Computed values

Ag4 Ga5 In2 (space group Immm, #71) / r²SCAN / plasma frequency ωp 5.67 eV / Fermi velocity vF (rms) 9.02 ×10⁵ m/s / electrical resistivity times electron MFP 14.7 ×10⁻¹⁶ Ω m² / minimum plasma energy ħω_p 5.33 eV / maximum plasma frequency 5.86 eV / resistivity–mean free path product along the best axis 14.1 ×10⁻¹⁶ Ω m²
Sr2AuGa4Ge3 (space group P-4m2) / r²SCAN / plasma frequency ωp 4.51 eV / Fermi velocity vF (rms) 7.26 ×10⁵ m/s / electrical resistivity times electron MFP 20.3 ×10⁻¹⁶ Ω m² / minimum plasma energy ħω_p 1.54 eV / maximum plasma frequency 5.41 eV / resistivity–mean free path product along the best axis 14.6 ×10⁻¹⁶ Ω m²